DFT results

| Compound | Space group | Theory | Remark | Single-crystal elastic constant C11 [GPa] | Single-crystal elastic constant C12 [GPa] | Single-crystal elastic constant C44 [GPa] |
|---|---|---|---|---|---|---|
| HfMnPtRh | F-43m | PET-OMat-S (machine-learned potential) | doubtful: the cell is unstable against strain in DFT | 106.0 | 187.4 | 73.10 |